DFT results

Q: What does HSE06 on r2SCAN geometries give for an O atom (bonded to 2 In, 1 Ga and 1 Zn; 2.57 Å from the defect) at an O vacancy holding one H (charge -1; as H on metal; the missing O was bonded to 1 Ga and 2 Zn; nearest metals In at 1.6 Å, In at 1.8 Å, Zn at 1.9 Å, Zn at 3.5 Å and In at 3.6 Å) in amorphous 5:1:3 indium-gallium-zinc oxide (remark: such values missed their lab check; a learned potential made the glass; it may ionize in a larger cell; metals trap two of the electrons, and in HSE06 such forms are almost never as stable as charge +1)?
A: The ¹⁷O quadrupole coupling constant (C_Q) is 2.35 MHz.

Task: estimate the HSE06 on r2SCAN geometries result for an O atom (bonded to 1 In, 1 Ga and 1 Zn; 2.89 Å from the defect) at interstitial H (charge -1; as H on metal; nearest metals Ga at 1.6 Å, Ga at 1.8 Å, Ga at 2.6 Å, Zn at 2.7 Å and Zn at 3.4 Å) in low-density a-InGaZnO4 (ρ = 5.24 g/cm³) (remark: such values missed their lab check; a learned potential made the glass; usually not the lowest form at this charge).
Answer: ¹⁷O quadrupole coupling constant (C_Q) 5.54 MHz

Q: What does r²SCAN give for an O atom (bonded to 2 In and 1 Ga at 1.86 to 2.20 Å) in amorphous In-Ga-Zn oxide (In:Ga:Zn = 4:1:1) (defect-free, quenched sample 4) (remark: such values missed their lab check; a learned potential made the glass; the sign means little, as η is near 1)?
A: The ¹⁷O quadrupole coupling constant (C_Q) is -5.42 MHz and the quadrupole asymmetry parameter η is 0.92.

Q: What does LAK on r2SCAN geometries give for an O atom (bonded to 1 In and 3 Zn; 3.97 Å from the defect) at interstitial H (charge -1; as H on metal; nearest metals Zn at 1.7 Å, Zn at 1.8 Å, Zn at 2.5 Å, Zn at 2.6 Å and Zn at 3.0 Å) in In-Zn-O in the amorphous phase (In:Zn at. ratio 1:3) (remark: such values missed their lab check; a learned potential made the glass; usually not the lowest form at this charge; includes a lasting rearrangement of the glass)?
A: The ¹⁷O quadrupole coupling constant (C_Q) is -2.59 MHz.

Task: estimate the LAK on r2SCAN geometries result for an O atom (bonded to 3 Ga; 3.57 Å from the defect) at interstitial H (charge -1; as H on metal; nearest metals Ga at 1.5 Å, Ga at 2.3 Å, Ga at 3.0 Å, Ga at 3.4 Å and Ga at 3.5 Å) in Ga2O3 in the amorphous state (remark: such values missed their lab check; a learned potential made the glass; usually not the lowest form at this charge; includes a lasting rearrangement of the glass).
Answer: ¹⁷O quadrupole coupling constant (C_Q) 5.11 MHz

Task: estimate the HSE06 on r2SCAN geometries result for an O atom (bonded to 1 In and 3 Zn; 3.31 Å from the defect) at an O vacancy holding one H (charge +1; as H on metal; the missing O was bonded to 4 Zn; nearest metals Zn at 2.0 Å, Zn at 2.0 Å, Zn at 2.0 Å, Zn at 3.0 Å and Zn at 3.4 Å) in amorphous In-Ga-Zn oxide (In:Ga:Zn = 1:1:4) (remark: such values missed their lab check; a learned potential made the glass).
Answer: ¹⁷O quadrupole coupling constant (C_Q) -1.66 MHz

Task: estimate the HSE06 on r2SCAN geometries result for an O atom (bonded to 1 Ga and 2 Zn; 3.28 Å from the defect) at an O vacancy (charge +2; the missing O was bonded to 1 In and 2 Zn; nearest metals Zn at 2.2 Å, In at 2.6 Å, Zn at 2.9 Å, Zn at 3.2 Å and In at 3.2 Å) in amorphous 3:1:2 indium-gallium-zinc oxide (remark: such values missed their lab check; a learned potential made the glass).
Answer: ¹⁷O quadrupole coupling constant (C_Q) -5.05 MHz

Task: estimate the HSE06 on r2SCAN geometries result for an O atom (bonded to 1 In and 3 Zn; 3.32 Å from the defect) at interstitial H (charge -1; as H on metal; nearest metals Zn at 1.6 Å, Zn at 1.9 Å, Zn at 2.1 Å, Zn at 2.3 Å and Zn at 3.0 Å) in amorphous In-Ga-Zn oxide (In:Ga:Zn = 2:1:3) (remark: such values missed their lab check; a learned potential made the glass; usually not the lowest form at this charge).
Answer: ¹⁷O quadrupole coupling constant (C_Q) 3.66 MHz

Q: What does HSE06 on r2SCAN geometries give for an O atom (bonded to 2 In, 1 Ga and 1 Zn; 3.95 Å from the defect) at interstitial H (charge -1; as a hydroxyl; nearest metals Zn at 2.3 Å, Zn at 2.3 Å, Zn at 2.5 Å, In at 2.7 Å and In at 3.1 Å) in amorphous 4:2:3 indium-gallium-zinc oxide (remark: such values missed their lab check; a learned potential made the glass; it may ionize in a larger cell; metals trap two of the electrons, and in HSE06 such forms are almost never as stable as charge +1)?
A: The ¹⁷O quadrupole coupling constant (C_Q) is 3.02 MHz.

Task: estimate the r2SCAN with semicore states result for an O atom (bonded to 4 In at 2.18 to 2.33 Å) (the lower in coupling of 2 such) in In2O3 in the amorphous state (quenched, defect-free, sample ID 1) (remark: such values missed their lab check; a learned potential made the glass; the sign means little, as η is near 1).
Answer: ¹⁷O quadrupole coupling constant (C_Q) -2.64 MHz

Q: What does HSE06 on r2SCAN geometries give for an O atom (bonded to 1 Ga and 2 Zn; 3.94 Å from the defect) at an O vacancy holding one H (charge +1; as H on metal; the missing O was bonded to 1 Ga and 2 Zn; nearest metals Ga at 1.9 Å, Zn at 2.0 Å, Zn at 2.6 Å, Zn at 2.8 Å and Zn at 2.9 Å) in Ga-Zn-O in the amorphous phase (Ga:Zn at. ratio 1:5) (remark: such values missed their lab check; a learned potential made the glass; includes a lasting rearrangement of the glass)?
A: The ¹⁷O quadrupole coupling constant (C_Q) is 5.01 MHz.

Task: estimate the LAK on r2SCAN geometries result for an O atom (bonded to 2 In and 1 Ga; 3.07 Å from the defect) at an O vacancy (charge 0; the missing O was bonded to 3 In; nearest metals In at 1.7 Å, In at 2.1 Å, In at 2.1 Å, In at 3.1 Å and In at 3.6 Å) in amorphous 10:1:1 indium-gallium-zinc oxide (remark: such values missed their lab check; a learned potential made the glass).
Answer: ¹⁷O quadrupole coupling constant (C_Q) 4.72 MHz

Q: What does LAK on r2SCAN geometries give for an O atom (bonded to 3 Ga; 2.81 Å from the defect) at interstitial H (charge -1; as H on metal; nearest metals Ga at 1.7 Å, Ga at 2.0 Å, Ga at 2.5 Å, Zn at 2.9 Å and Ga at 3.1 Å) in amorphous Ga-Zn oxide (Ga:Zn = 5:1) (remark: such values missed their lab check; a learned potential made the glass; usually not the lowest form at this charge)?
A: The ¹⁷O quadrupole coupling constant (C_Q) is 4.42 MHz.

Task: estimate the HSE06 on r2SCAN geometries result for an O atom (bonded to 2 In and 1 Zn; 3.98 Å from the defect) at an O vacancy holding one H (charge -1; as H on metal; the missing O was bonded to 3 In; nearest metals In at 1.5 Å, In at 2.1 Å, In at 2.4 Å, Zn at 2.4 Å and In at 3.6 Å) in In-Zn-O in the amorphous phase (In:Zn at. ratio 2:1) (remark: such values missed their lab check; a learned potential made the glass; it may ionize in a larger cell; metals trap two of the electrons, and in HSE06 such forms are almost never as stable as charge +1; includes a lasting rearrangement of the glass).
Answer: ¹⁷O quadrupole coupling constant (C_Q) -3.94 MHz

Q: What does r²SCAN give for an O atom (bonded to 1 In and 2 Ga; to 2 In and 2 Ga without the defect; 3.88 Å from the defect) at interstitial H (charge -1; as a hydroxyl; nearest metals In at 2.4 Å, In at 2.5 Å, Ga at 2.8 Å, In at 2.9 Å and In at 3.0 Å) in In-Ga-O in the amorphous phase (In:Ga at. ratio 1:1) (remark: such values missed their lab check; a learned potential made the glass; it may ionize in a larger cell; metals trap two of the electrons, and in HSE06 such forms are almost never as stable as charge +1; includes a lasting rearrangement of the glass)?
A: The ¹⁷O quadrupole coupling constant (C_Q) is 4.30 MHz and the quadrupole asymmetry parameter η is 0.32.

Task: estimate the HSE06 on r2SCAN geometries result for an O atom (bonded to 2 In and 1 Zn; to 3 In and 1 Zn without the defect; 3.23 Å from the defect) at interstitial H (charge +1; as a hydroxyl; nearest metals Zn at 2.2 Å, In at 2.5 Å, In at 2.5 Å, Zn at 2.7 Å and In at 2.8 Å) in amorphous In-Zn oxide (In:Zn = 5:1) (remark: such values missed their lab check; a learned potential made the glass).
Answer: ¹⁷O quadrupole coupling constant (C_Q) 4.91 MHz